Calculated properties

Formula & Space group & Case & Method & Result & measured \\
\hline
Cs$_{2}$Te$_{3}$ & Cmc2$_{1}$, No. 36 & - & DFT-r2SCAN & crystallographic density D$_{x}$ 4.58 g/cm³; energy relative to competing phases -25 meV atom⁻¹; cohesive energy (E$_{coh}$) 2.56 eV/atom & - \\
Mg$_{4}$Pt$_{3}$Cd & Im$\bar{3}$m, No. 229 & - & r2SCAN+rVV10 & crystallographic density D$_{x}$ 10.18 g/cm³; cohesive energy (E$_{coh}$) 4.02 eV/atom; DOS(E$_{F}$) 0.369 per eV per atom & - \\
Sn$_{2}$TaSe$_{2}$ & Fmm2, No. 42 & - & rev-vdW-DF2 & crystallographic density D$_{x}$ 7.88 g/cm³; energy relative to competing phases 44 meV atom⁻¹; DOS(E$_{F}$) 0.49 per eV per atom & - \\
ScSeS & P$\bar{1}$, No. 2 & - & DFT-r2SCAN & crystallographic density D$_{x}$ 4.02 g/cm³; energy relative to competing phases 67 meV atom⁻¹; cohesive energy (E$_{coh}$) 4.87 eV/atom & - \\
ordered CdSe$_{0.5}$S$_{0.5}$ & Pmc2$_{1}$, No. 26 & - & DFT-r2SCAN & crystallographic density D$_{x}$ 5.15 g/cm³; energy relative to competing phases 4 meV atom⁻¹; cohesive energy (E$_{coh}$) 2.69 eV/atom & - \\
Nb2MoSe & P4/nmm & - & DFT-PBEsol & crystallographic density D$_{x}$ 8.50 g/cm³; energy relative to competing phases 99 meV atom⁻¹; DOS(E$_{F}$) 0.79 per eV per atom & - \\
LiCu$_{3}$Hf$_{2}$O$_{6}$ & C2/m, No. 12 & - & r2SCAN+U & crystallographic density D$_{x}$ 7.01 g/cm³; energy relative to competing phases 46 meV atom⁻¹ & - \\
BaNiO2 & Cmcm & - & r2SCAN+U & crystallographic density D$_{x}$ 6.03 g/cm³; energy relative to competing phases 22 meV atom⁻¹ & - \\
BAsO$_{3}$ & Pna2$_{1}$, No. 33 & - & DFT-r2SCAN & crystallographic density D$_{x}$ 2.62 g/cm³; energy relative to competing phases 21 meV atom⁻¹; cohesive energy (E$_{coh}$) 5.40 eV/atom & - \\
Cs2Ni3HfTe6 & R-3m & - & DFT-r2SCAN & crystallographic density D$_{x}$ 5.90 g/cm³; energy relative to competing phases 160 meV atom⁻¹; cohesive energy (E$_{coh}$) 3.50 eV/atom & - \\
NiCu$_{3}$Ga$_{4}$Al$_{4}$ & P$\bar{4}$3m, No. 215 & - & DFT-PBEsol & crystallographic density D$_{x}$ 5.74 g/cm³; energy relative to competing phases 18 meV atom⁻¹; DOS(E$_{F}$) 0.29 per eV per atom & - \\
Mg2Zn3(Br3)2(OH)8 & P-1 & - & r2SCAN+rVV10 & crystallographic density D$_{x}$ 3.65 g/cm³; energy relative to competing phases 57 meV atom⁻¹; cohesive energy (E$_{coh}$) 3.46 eV/atom & - \\
GaMoO$_{2}$ & P2/c, No. 13 & - & DFT-r2SCAN & crystallographic density D$_{x}$ 7.13 g/cm³; energy relative to competing phases 270 meV atom⁻¹; cohesive energy (E$_{coh}$) 4.98 eV/atom; DOS(E$_{F}$) 0.19 per eV per atom & - \\
Ag2SnS2Cl2 & R-3m & - & DFT-r2SCAN & crystallographic density D$_{x}$ 4.59 g/cm³; cohesive energy (E$_{coh}$) 2.97 eV/atom; DOS(E$_{F}$) 0.427 per eV per atom & - \\
VO$_{2}$(M1) & - & no spin & r2SCAN+U & crystallographic density D$_{x}$ 4.74 g/cm³ & VO2 (P21/c): density 4.65 g/cm³ \\
NaBi$_{2}$TaO$_{6}$ & Pa$\bar{3}$, No. 205 & - & DFT-r2SCAN & crystallographic density D$_{x}$ 7.55 g/cm³; energy relative to competing phases 59 meV atom⁻¹; cohesive energy (E$_{coh}$) 5.10 eV/atom & - \\
BaRuO4 & Pnma & - & DFT-r2SCAN & crystallographic density D$_{x}$ 5.06 g/cm³; energy relative to competing phases 18 meV atom⁻¹; cohesive energy (E$_{coh}$) 5.08 eV/atom & - \\
KNbS$_{2}$ & P6$_{3}$/mmc, No. 194 & - & DFT-r2SCAN & crystallographic density D$_{x}$ 4.04 g/cm³; energy relative to competing phases -5 meV atom⁻¹; cohesive energy (E$_{coh}$) 4.69 eV/atom & - \\
PtSnO$_{4}$ & I4/m, No. 87 & - & DFT-r2SCAN & crystallographic density D$_{x}$ 4.76 g/cm³; energy relative to competing phases 81 meV atom⁻¹; cohesive energy (E$_{coh}$) 4.55 eV/atom & - \\
Sc2NbB4 & Imm2 & - & r2SCAN+rVV10 & crystallographic density D$_{x}$ 4.78 g/cm³; energy relative to competing phases 96 meV atom⁻¹; cohesive energy (E$_{coh}$) 6.51 eV/atom; DOS(E$_{F}$) 0.46 per eV per atom & - \\
BaZn$_{13}$ & Fm$\bar{3}$c, No. 226 & - & DFT-r2SCAN & crystallographic density D$_{x}$ 7.24 g/cm³; energy relative to competing phases -50 meV atom⁻¹; cohesive energy (E$_{coh}$) 1.73 eV/atom; DOS(E$_{F}$) 0.15 per eV per atom & - \\
HfTi$_{2}$O$_{6}$ & I4$_{1}$/amd, No. 141 & - & r2SCAN+rVV10 & crystallographic density D$_{x}$ 5.60 g/cm³; energy relative to competing phases 51 meV atom⁻¹; cohesive energy (E$_{coh}$) 7.23 eV/atom & - \\
YFe3IrAs12 & R-3 & - & DFT-r2SCAN & crystallographic density D$_{x}$ 7.73 g/cm³; energy relative to competing phases 25 meV atom⁻¹; cohesive energy (E$_{coh}$) 3.89 eV/atom & - \\
SnGe$_{2}$I$_{6}$ & R$\bar{3}$, No. 148 & - & r2SCAN+rVV10 & crystallographic density D$_{x}$ 5.08 g/cm³; energy relative to competing phases 4 meV atom⁻¹; cohesive energy (E$_{coh}$) 2.63 eV/atom & - \\